When the gas-phase dissociative ionization e⁻ + GaMe3(C2H4) → GaMe3 + C2H4⁺ + 2 e⁻ is calculated with ωB97M-V//ωB97X-D3(BJ) (remark: not checked against measurements), the thermochemical threshold energy at 0 K is 10.45 eV.